compound & space group & theory & calculated band-gap energy [eV] \\
\hline
hexagonal Rh$_{4}$LaB & #191 & DFT (r2SCAN) & 0.00 \\
triclinic W$_{2}$VMnLi$_{4}$O$_{12}$ & #1 & hybrid DFT (HSE06) & 2.33 \\
tetragonal Sn$_{2}$Ni$_{2}$SrO$_{7}$ & #139 & hybrid DFT (HSE06) & 3.25 \\
K$_{2}$ZnCl$_{4}$ & Pna2$_{1}$ & hybrid DFT (HSE06) & 5.96 \\
cubic ThCs$_{2}$I$_{6}$ & #225 & hybrid DFT (HSE06) & 3.83 \\
Ba2CaGa2O6 & I4/mmm & hybrid DFT (HSE06) & 2.82 \\
triclinic Co$_{2}$Fe$_{3}$VP$_{6}$O$_{24}$ & #1 & hybrid DFT (HSE06) & 2.11 \\
orthorhombic Zn$_{2}$CdNaF$_{7}$ & #74 & hybrid DFT (HSE06) & 5.10 \\
RbAu2F7 & C2/c & hybrid DFT (HSE06) & 3.94 \\
Sc3TaO7 & Cmcm & hybrid DFT (HSE06) & 4.73 \\
trigonal FeMgRb$_{2}$H$_{6}$ & #164 & hybrid DFT (HSE06) & 3.70 \\
monoclinic InZnF$_{5}$ & #15 & DFT (r2SCAN) & 4.02 \\